Within r2SCAN, NiCo2Fe2 (R3m, no. 160) is found to have a formation energy from the elements of 0.02 eV atom⁻¹.
Ta4HfSi3 (I4/mcm, no. 140) was studied in WC (remark: doubtful: it includes the strain energy of another functional's geometry), where its formation energy from the elements equals -0.58 eV atom⁻¹.
Within r2SCAN, Mg2Cu4SiGeSe8 (Amm2, no. 38) is found to have a formation energy from the elements of -0.61 eV atom⁻¹.
Mo3Ti2 (C2/m, no. 12) was studied in r²SCAN+rVV10 (remark: doubtful: it includes the strain energy of another functional's geometry), where its formation energy from the elements equals -0.07 eV atom⁻¹.
Within r²SCAN+rVV10, In7As3Sb4 (R3m, no. 160) is found to have a formation energy from the elements of -0.24 eV atom⁻¹.
Within r²SCAN+D3(BJ), ordered Hf0.6Ti0.4Se2 (C2/m, no. 12) is found to have a formation energy from the elements of -1.44 eV atom⁻¹.
Ga5N2As2Sb (R3m, no. 160) was studied in r2SCAN, where its formation energy from the elements equals -0.07 eV atom⁻¹.
Within r2SCAN, 413 MAX phase AlTi4N3 is found to have a formation energy from the elements of -1.65 eV atom⁻¹.
Within PBEsol, Y2SrO4 (Cmcm, no. 63) is found to have a formation energy from the elements of -3.39 eV atom⁻¹.
Within SG4, ZnRbP (P-6m2, no. 187) (remark: doubtful: it includes the strain energy of another functional's geometry) is found to have a formation energy from the elements of -0.35 eV atom⁻¹.
Al9Mn2Ba (P6/mmm, no. 191) was studied in HSE06 (remark: doubtful), where its formation energy from the elements equals -0.09 eV atom⁻¹.
Within HSE06, SnGe2SiSe7S (P1) is found to have a formation energy from the elements of -0.39 eV atom⁻¹.
Within PBEsol+D3, SnLa2O5 (Pbam, no. 55) is found to have a formation energy from the elements of -2.95 eV atom⁻¹.
Within PBEsol, SnGe4CSi2 (P1, no. 1) is found to have a formation energy from the elements of 0.19 eV atom⁻¹.
Al12NbTi6Ta5 (I4/mmm, no. 139) was studied in r2SCAN, where its formation energy from the elements equals -0.37 eV atom⁻¹.
Al4SnSiTe2 (I-4) was studied in SevenNet-0 (machine-learned potential), where its formation energy from the elements equals -0.14 eV atom⁻¹.
Within SOGGA, Pd2Ag2Ca3Sr (P-4m2, no. 115) (remark: doubtful: it includes the strain energy of another functional's geometry) is found to have a formation energy from the elements of -0.35 eV atom⁻¹.
In5Se (Cm, no. 8) was studied in MACE-MPA-0 (machine-learned potential), where its formation energy from the elements equals -0.11 eV atom⁻¹.
Within PBEsol, Sn2Ge6Se3Te5 (Pm, no. 6) is found to have a formation energy from the elements of -0.17 eV atom⁻¹.
NiCu11Hf4 (Cm, no. 8) was studied in r2SCAN, where its formation energy from the elements equals -0.16 eV atom⁻¹.
Bi2InY (P4/mmm, no. 123) was studied in LDA (remark: doubtful: it includes the strain energy of another functional's geometry), where its formation energy from the elements equals -0.45 eV atom⁻¹.
Zn2SnSb2 (I4cm, no. 108) was studied in BLYP (remark: doubtful: it includes the strain energy of another functional's geometry), where its formation energy from the elements equals 0.16 eV atom⁻¹.
La5AgZn4 (P4/mmm) was studied in PBEsol, where its formation energy from the elements equals -0.27 eV atom⁻¹.
Within r²SCAN+SOC, ThNF (R-3m, no. 166) is found to have a formation energy from the elements of -3.13 eV atom⁻¹.
Within TPSS, NbRbCsCl4Br2 (I-4m2, no. 119) (remark: doubtful: it includes the strain energy of another functional's geometry) is found to have a formation energy from the elements of -1.56 eV atom⁻¹.
Ti3NbFe2 (P4/mmm) was studied in PBEsol, where its formation energy from the elements equals -0.29 eV atom⁻¹.
Within rev-vdW-DF2, TaHf3S2Se6 (P2/m, no. 10) (remark: doubtful: it includes the strain energy of another functional's geometry) is found to have a formation energy from the elements of -1.31 eV atom⁻¹.
Within SOGGA, Au8Pd (I4/mmm, no. 139) (remark: doubtful: it includes the strain energy of another functional's geometry) is found to have a formation energy from the elements of -0.02 eV atom⁻¹.
Within HSE06, BiIrY (P-62m, no. 189) (remark: doubtful: it includes the strain energy of another functional's geometry) is found to have a formation energy from the elements of -0.80 eV atom⁻¹.
Within HSE06, MnCoGa (I4mm) (remark: doubtful: it includes the strain energy of another functional's geometry) is found to have a formation energy from the elements of -0.21 eV atom⁻¹.
Within r²SCAN+SOC, Zn4AuPd3 (P4/mmm, no. 123) (remark: doubtful: it includes the strain energy of another functional's geometry) is found to have a formation energy from the elements of -0.50 eV atom⁻¹.
MoBi2O6 (Aea2, no. 41) was studied in r2SCAN, where its formation energy from the elements equals -1.79 eV atom⁻¹.